Simulation summary

formula & symmetry & theory & calculated energy band gap [eV] \\
\hline
WPd2Pt & Fmmm & HSE06 & 0.00 \\